First-principles data

Li5CuO4 (C2/m) by mBJ (remark: doubtful) → orientationally averaged effective hole mass (harmonic average) 3.958 m0
GaAlS3 (Cmc21), sheet, 2 layers by r²SCAN+D3(BJ) → orientationally averaged effective hole mass (harmonic average) 1.733 m0
Cu2CoIrS4 (Pm) by LDA → orientationally averaged effective hole mass (harmonic average) 0.982 m0
MgZn4O5 (Immm) by r2SCAN (remark: doubtful) → orientationally averaged effective hole mass (harmonic average) 1.040 m0
TiSnPtS6 (Cm), two-dimensional (2D) nanosheet, 1-layer slab by r²SCAN+SOC → orientationally averaged effective hole mass (harmonic average) 0.362 m0
Be2Zn3SSe4 (Imm2) by LDA → orientationally averaged effective hole mass (harmonic average) 0.346 m0
CuGaSi2O6 (R3) by r2SCAN (remark: doubtful) → orientationally averaged effective hole mass (harmonic average) 4.590 m0
BaSrZr2As4O16 (C2/m) by PBEsol (remark: doubtful) → orientationally averaged effective hole mass (harmonic average) 3.751 m0
gallium monochloride (C2/m), two-dimensional (2D) nanosheet, 4-layer by LDA → orientationally averaged effective hole mass (harmonic average) 0.091 m0
PbCdBr2I2 (C2/m), two-dimensional (2D) nanosheet, 2-layer by rVV10 → orientationally averaged effective hole mass (harmonic average) 0.706 m0
RhTeBr (P3m1) by r²SCAN+D3(BJ) (remark: doubtful) → orientationally averaged effective hole mass (harmonic average) 1.464 m0
CsFeI2Br (C2/m) by r2SCAN (remark: doubtful) → orientationally averaged effective hole mass (harmonic average) 4.460 m0
LiLuS2 (I41/amd) by WC → orientationally averaged effective hole mass (harmonic average) 0.503 m0
Pb3Zn2S5 (C2/m) by r²SCAN+rVV10 → orientationally averaged effective hole mass (harmonic average) 0.329 m0
LuScInF7 (Immm) by LDA → orientationally averaged effective hole mass (harmonic average) 3.059 m0
Cs4HF2Br (Pmmm) by r2SCAN (remark: doubtful) → orientationally averaged effective hole mass (harmonic average) 1.444 m0